DFT results

- rearranged form of bare monoclinic HfO2(001), then modified (added HCl: 8.5 per nm²), recoil ejection of HCl from the surface, HCl launched outward along the normal with 0.1816 eV, all its atoms at one velocity, no covalent anchoring, Cl topmost atom, cell area 1.06 nm², 0 K, one run: r²SCAN molecular dynamics gain in potential energy (at 52.3 fs) 0.02 eV, gain in potential energy (at 110.8 fs) 0.06 eV
- Si(111), with one Cl on each top Si atom, recoil ejection of Si from the surface, kick along the outward normal to the Si atom, which has 4 Si-Si bonds to the surface and lies 2.83 Å below the highest atom, 1.15 nm² cell at 0 K, one trajectory after a recoil of 14.1 eV: r²SCAN molecular dynamics gain in potential energy (at 49.03 fs) 7.97 eV, gain in potential energy (at 57.19 fs) 8.64 eV, gain in potential energy (at 67.77 fs) 9.97 eV, gain in potential energy (at 80.15 fs) 11.35 eV, gain in potential energy (at 92.57 fs) 11.88 eV, gain in potential energy (at 110.62 fs) 11.27 eV
- bare TiN(100), one impact of a neutral 25 eV Ar atom, incident along the normal, aimed at a point 0.1 Å from the highest atom, which is N, on a line that passes 0.10 Å from N at the top and 0.10 Å from Ti 2.2 Å below the top, slab at 0 K, depths below the host's highest atom, negative above it: r²SCAN molecular dynamics (remark: one trajectory, not a mean) gain in potential energy (at 180.1 fs) 9.65 eV, gain in potential energy (at 221.4 fs) 9.63 eV
- (101) face of α-cristobalite SiO2 carrying 4.9 F per nm² and then 4.9 added HF per nm², recoil ejection of H from the surface, kick along the outward normal to the H atom and not to its ligands, which has 1 H-F bond to the surface or its ligands and lies 1.16 Å below the highest atom, 1.63 nm² cell at 0 K, one trajectory after a recoil of 7.445 eV: r²SCAN molecular dynamics gain in potential energy (at 28.71 fs) 6.38 eV